{"formula": "Zr4RuN2", "sg": "Cmcm", "case": "Hf at the Zr position (Hf_Zr) (next to 2 N and 2 Ru), 1 in every 16 substituted", "xc": "GGA-PBEsol", "remark": "doubtful: it relaxed to a cell whose proportions differ from the given one's by over 8%", "DOS within ~0.4 eV of EF [states/eV per atom]": 0.505}